First-principles data

Within r2SCAN+SOC, V2NbGe2 in P4/mbm is found to have an electronic density of states near the Fermi level (within about 0.2 eV) of 0.794 states/eV per atom.
Within GGA-PBEsol, IrCo4Ag in P3m1 is found to have an electronic density of states near the Fermi level (within about 0.2 eV) of 0.801 states/eV per atom, a spin polarization ratio near the Fermi energy of -28.26 %, a G_H of 91.69 GPa, a Young's modulus E in the Hill approximation of 242.2 GPa, a C11 of 417.9 GPa and a C12 of 177.9 GPa.
Within r²SCAN, PtB in I4/mmm (+5.4% shear strain between [110] and [001]) is found to have an electronic density of states near the Fermi level (within about 0.2 eV) of 0.093 states/eV per atom, a strain energy of 7.518 meV atom⁻¹ and a stress in shear of 3.253 GPa.
ZrPt6Ag in P4/mmm (-1.2% biaxial strain in the (001) plane) was studied in vdW-DF, where its electronic density of states near the Fermi level (within about 0.2 eV) equals 0.829 states/eV per atom.
La3S4 in Cmmm was studied in GGA-PBEsol, where its electronic density of states near the Fermi level (within about 0.2 eV) equals 0.307 states/eV per atom, its G_H equals 30.00 GPa, its Young's modulus E in the Hill approximation equals 76.52 GPa, its VRH Poisson's ratio equals 0.275, its longitudinal wave velocity of the polycrystalline aggregate equals 4.584 km s⁻¹ and its v_t (polycrystal) equals 2.553 km s⁻¹.
vanadium sesquioxide in C2/m was studied in GGA-PBEsol, where its electronic density of states near the Fermi level (within about 0.2 eV) equals 0.646 states/eV per atom.
Within SG4, BaHgGe in P63/mmc (on the lattice of BaHgSn) (remark: doubtful) is found to have an electronic density of states near the Fermi level (within about 0.2 eV) of 0.148 states/eV per atom.
Within GGA-PBEsol, FeRhPt in I4mm (+3.6% shear strain between [001] and [100]) (remark: not the ground state) is found to have an electronic density of states near the Fermi level (within about 0.2 eV) of 1.317 states/eV per atom, a mean magnitude of the group velocity on the Fermi surface of 3.409 10⁵ m/s, a spin polarization ratio near the Fermi energy of 24.98 %, a largest atomic spin magnetic moment of 2.601 μ_B, a strain energy of 7.440 meV atom⁻¹ and a stress in shear of 4.999 GPa.
Within HSE, WTaMoRu5 in Cm is found to have an electronic density of states near the Fermi level (within about 0.2 eV) of 0.519 states/eV per atom.
Within optB86b-vdW, Ge2HgS2Te in P-3m1 is found to have an electronic density of states near the Fermi level (within about 0.2 eV) of 0.190 states/eV per atom.
BaPtIrSi2 in I-4m2 was studied in r²SCAN, where its electronic density of states near the Fermi level (within about 0.2 eV) equals 0.365 states/eV per atom.
Within AM05, AuInSn in P4mm (at 4 GPa) (remark: doubtful: the k-mesh, or the interpolation on it, may be too coarse) is found to have an electronic density of states near the Fermi level (within about 0.2 eV) of 0.454 states/eV per atom.